Simulation summary

FeCoPtNi [No. 47], under biaxial strain of -0.8% in the (010) plane; DFT-LDA; calculated electronic band gap: 0.00 eV
Li2TaNbO6 [No. 83]; PW91; calculated electronic band gap: 2.06 eV
Sc2InN3 [No. 164]; HSE06 hybrid DFT; calculated electronic band gap: 2.11 eV
MoAg [Cmmm], +2% biaxial strain in the (100) plane, other dimensions held; RPBE; calculated electronic band gap: 0.00 eV
WMoO6 [Pmm2], -1% biaxial strain in the (010) plane; HSE06@PBE; calculated electronic band gap: 1.84 eV
ZrCo3B2 [No. 191], under uniaxial strain of -1% in the [11-20] direction; DFT (PBE); calculated electronic band gap: 0.00 eV
VMoN2 [No. 156], P3m1 ordered phase, 19% dissimilar pairs; DFT (PBEsol); calculated electronic band gap: 0.00 eV
MgZnO2 [P3m1]; GW (G0W0@PBEsol); calculated electronic band gap: 3.59 eV; vs measured: Mg0.5Zn0.5O (alloy): band gap = 4.5 eV (film)